O vacancy with added H near the amorphous HfO$_{2}$/amorphous Al$_{2}$O$_{3}$ interface, distance from interface 1 into the amorphous Al$_{2}$O$_{3}$: 0.1 Å
functional: DFT (r2SCAN)
remark: one site in one model; a metastable level in HSE06; the passivant doesn't stay bonded at the defect; a nearby site is lower; a lower state of another sort isn't counted; includes a wider rearrangement of the stack; the same calculation in HSE06 missed its lab check
+2/+1 CTL referenced to the VBM of amorphous HfO$_{2}$: 1.12 eV

parallel-stacked heterobilayer of CdCl$_{2}$ on GaSe sliding from the AbbA BcA to the AbbA CaB configuration, stacking written from the bottom layer up, anion sites capitalized, lattice mismatch fully accommodated by strain
functional: optB86b-vdW
remark: not checked against measurements
lattice constant a: 3.787 Å
change in the electrostatic potential discontinuity, top-side minus bottom-side vacuum: 4.5 mV
switchable 2D polarization (half the absolute change in out-of-plane dipole moment per unit area): 0.020 pC/m

α-cristobalite SiO$_{2}$(101) slab bearing 4.9 single silanols (≡Si-OH) per square nanometer of surface, band of the Mg-O stretch of OH2 bonded to Mg (one mode per cell) at the reacting site before the step Mg-O-H* + HfCl4 → Mg-O-HfCl3* + HCl (earlier: MgCp2 binds at O-H and loses Cp as CpH, then H2O replaces the grafted group's Cp with OH, releasing CpH), 1.6 nm² per periodic cell
functional: DFT (PBEsol)
remark: not checked against measurements; other bonds also changed, which the equation doesn't show; less sure, as it couples to atoms that were held
IR intensity per cell with the field normal to the surface: 19 km/mol

O$_{3}$(ads) on clean Nb(110), coverage 0.81 per nm², reacted: split into 3 × O (on Nb), 2 O-O bonds opened
functional: vdW-DF2
shortest bond length between an O atom of the adsorbate and an Nb atom of the surface: 2.04 Å

adsorbate-free Ta (110) facet, I atom (bonded to 4 Ta of the surface; one of 2 alike) of reacted SiH2I2 (split into SiH (on Ta), H (on Ta) and 2 × I (on Ta)), coverage = 0.81/nm2
functional: RPBE ΔSCF on r2SCAN+rVV10 geometries
remark: not checked against measurements; other products may be lower
ΔBE(I 3d5/2) vs. I bonded to Si in SiH$_{2}$I$_{2}$(g) (adsorbate-free surface work function Φ added): -1.47 eV

amorphous InGaZnO$_{4}$ quenched at 3 K/ps, O atom (bonded to 2 Ga and 1 Zn; 2.90 Å from the defect) at an O vacancy with one H 3.6 Å away (charge -1; as H on metal; the missing O was bonded to 2 In and 1 Zn; the metals nearest to the vacant site are Zn at 1.4 Å, Ga at 1.5 Å, In at 2.4 Å, Zn at 2.9 Å and Zn at 3.5 Å)
functional: DFT (r2SCAN)
remark: not checked against measurements; a learned potential made the glass; metals trap two of the electrons, and in HSE06 such forms are almost never as stable as charge +1; without the cell's charged background, about 0.2 eV higher per unit of positive charge; with the core hole its sign may differ
initial-state oxygen 1s core-electron binding energy minus its mean value in the film without defects: -0.26 eV
defect-induced initial-state shift in the O 1s binding energy of the same atom: -0.12 eV

amorphous InGaZnO_x (In/Ga/Zn molar ratio 5/1/6), In atom (bonded to 6 O; 2.75 Å from the defect) at interstitial H (charge +1; as a hydroxyl; nearest metals Zn at 2.4 Å, Ga at 2.6 Å, Zn at 2.6 Å, Zn at 2.7 Å and In at 2.8 Å)
functional: HSE06 on r2SCAN geometries
remark: such values missed their lab check, which had only other elements; a learned potential made the glass
¹¹⁵In quadrupolar coupling constant C_Q: 199 MHz

I transfer from adsorbed SiClI$_{2}$ to the Ni/Si-terminated NiSi(010) surface (unit cell with b < a < c) to give SiClI* and I*
functional: optB88-vdW//rev-vdW-DF2
remark: the same calculation in rev-vdW-DF2 missed its lab check; the barrier may be too low, as DFT didn't follow the whole path
barrier height from the adsorbed reactant to the transition state: 0.10 eV